Q: What does CAM-B3LYP+SOC give for Al3 Bi2 Ga1 Sb2 (space group Fmm2)?
A: The computed min. direct gap is 2.390 eV.

Q: What does HSE06+BSE give for As1 F1 O1 (space group R-3m)?
A: The binding energy E_b of the lowest-energy direct exciton is 0.626 eV, the E_X (lowest bright state) is 4.300 eV and the real part of the complex refractive index at 589 nm with excitonic effects is 2.379.